Computed values

- F_O in a-InGaZnO4, O site originally coordinated by three In (2.06, 2.21, 2.24 Å) and one Zn (2.16 Å): HSE (remark: a learned potential made the glass; not checked against measurements; one site in one model) energy change on filling the oxygen vacancy from ½F2 (charge 0 before and +1 after, Fermi level at the conduction band edge, negative if favourable) -4.05 eV, energy change on filling the oxygen vacancy from ½F2 (charge +2 before and +1 after, Fermi level at the conduction band edge, negative if favourable) -5.08 eV